Simulation summary

Al(C2H5)2Cl adsorbed on Al/Ir-terminated IrAl(110) | rev-vdW-DF2 | shortest Al-Ir distance (adsorbate Al, surface Ir): 2.47 Å | shortest bond from adsorbate Al to surface Al: 2.85 Å | shortest C-Ir distance (adsorbate C, surface Ir): 2.24 Å | shortest Cl-Al distance (adsorbate Cl, surface Al): 2.53 Å | maximum Al–C bond distance in the adsorbate: 2.46 Å | r_max(C–C), adsorbate-internal bonds: 1.54 Å
nitrogen substituting for oxygen in amorphous gallium zinc oxide with Ga:Zn = 1:5, O site originally coordinated by Ga (1.87 Å) and three Zn (2.02, 2.03 and 2.12 Å) | HISS (remark: a learned potential made the glass; not checked against measurements, and a related check on crystals missed; one site in one model) | reaction energy ΔE for V_O (charge 0) + ½N₂ → filled site (charge -1) with EF at the conduction band minimum (negative if favourable): -0.90 eV | reaction energy ΔE for V_O (charge +2) + ½N₂ → filled site (charge -1) with EF at the conduction band minimum (negative if favourable): -1.46 eV